Computed values

When an O atom (bonded to 2 In and 2 Ga at 1.96 to 2.42 Å) in In-Ga-O in the amorphous phase (In:Ga at. ratio 1:2) (defect-free, melt-quenched sample 8) is calculated with HSE06 on r²SCAN geometries (remark: such values missed their lab check; a learned potential made the glass), the quadrupole coupling C_Q of ¹⁷O is 3.11 MHz.